- ZrPtP2F2 in Pm, #6: PBE+D3(BJ) (remark: doubtful) lattice constant a 4.599 angstrom, b-axis lattice constant 3.611 angstrom, cell length c 6.494 angstrom, mean interlayer d-spacing 6.490 angstrom
- beta-Si3N4 in P63/m, C substituting for N (site 1 of 2), 12.5% C: DFT-PBE lattice constant a 7.818 angstrom, cell length c 2.908 angstrom, average of the 3 shortest interatomic distances from the doping site 1.846 angstrom, atomic volume change ΔΩ/Ω_0 2.574 %
- yttrium scandium indium nitride (Y2ScInN4) in I-4m2, #119, O substitutional on N (next to 1 In, 2 Sc and 3 Y), 1 in 16: DFT-PBE lattice constant a 4.783 angstrom, cell length c 9.499 angstrom, average of the 6 shortest interatomic distances from the doping site 2.437 angstrom, atomic volume change ΔΩ/Ω_0 -0.070 %
- GeSc2Te4 in I-4m2, #119, Zn substitutional on Sc (site 2 of 2), 1 in 10: DFT-PBE (remark: doubtful: the cells may differ in a second way, such as a distortion that only some of them made, so their differences needn't come from the stated change) lattice constant a 5.942 angstrom, cell length c 11.77 angstrom, atomic volume change ΔΩ/Ω_0 0.932 %